Calculated properties

Crystal, Symmetry, System, Theory, Remark, Result
Ti2GaC MAX phase, -, "Se at the C position (Se_C), on 1 of 8 sublattice sites", DFT-LDA, -, density of states within about 0.4 eV of the Fermi level 0.438 states/eV per atom
intermetallic Co2Ag2Cu, "R3m, No. 160", "neutral Co vacancy (V_Co) (next to 3 Ag, 6 Co and 3 Cu), 35-atom supercell, referenced to the pure elements", SOGGA11, doubtful: it includes the strain energy of another functional's geometry, formation energy 0.91 eV
copper cadmium tin telluride (Cu2CdSnTe4), "I-42m, No. 121", "Si at the Cd position (Si_Cd), on 1 of 4 sublattice sites", GGA-PBEsol, -, calculated gap between filled and empty levels 0.000 eV
terbium silver silicide (TbAg2Si2), "I4/mmm, No. 139", "(100) surface plane, 4.1 Å thick film", GGA-PBEsol, -, density of states within about 0.2 eV of the Fermi level 1.743 states/eV per atom; spin polarisation near the Fermi level -79.88 %; largest spin moment on one atom 5.783 μB
PbCd3Se2Te2, "Cm, No. 8", "Sb at the Te position (Sb_Te) (next to 4 Cd), on 1 of 8 sublattice sites", DFT-LDA, doubtful: it includes the strain energy of another functional's geometry, substitution energy 1.20 eV
Be6Mn8Si6O24SeS, "P23, No. 195", -, PBEsol+DMFT, not the ground state, largest lasting moment of a d shell in the paramagnet 4.864 μB; largest instantaneous moment of a d shell 4.878 μB
double perovskite Sr2AlTaO6, Fm-3m, "Sc substituting for Ta, 1 in 4", r2SCAN+D3(BJ), -, largest spin moment on one atom 0.181 μB
PH4Br, P4/nmm, "sheet, 2 layers", HSE06+D3, -, calculated smallest direct gap 4.726 eV
CaCu4In, F-43m, "neutral In-on-Cu antisite, 24-atom cell", r2SCAN meta-GGA, -, mean outward shift of the defect site's first shell of neighbours 0.077 Å; largest shift of a host atom 0.092 Å
intermetallic CoCuSn4, "R-3m, No. 166", -, SevenNet-l3i5 (machine-learned potential), -, formation energy -0.04 eV per atom
intermetallic CaRu4Sn6 (001) surface, "I-42m, No. 121", 9.8 Å thick film, HSE06 hybrid DFT, -, work function 4.67 eV
BaNCOI, "Pnma, No. 62", -, HSE06 hybrid DFT, -, calculated band gap 5.65 eV